[LAK with a full core hole on r2SCAN geometries] non-crystalline InGaZnO4, O atom (neighbours Zn at 1.88 Å (which has 4 O), Zn at 1.90 Å (4 O), In at 2.00 Å (5 O)), defect-free, quenched sample 7, 1 eV broadening, energy scale calibrated to ZnO's measured peak (remark: not checked against measurements; a learned potential made the glass): peak cross-section of the O K-edge absorption (1st of 3 peaks) = 0.95 Mb, peak cross-section of the O K-edge absorption (2nd of 3 peaks) = 0.54 Mb, peak cross-section of the O K-edge absorption (3rd of 3 peaks) = 0.44 Mb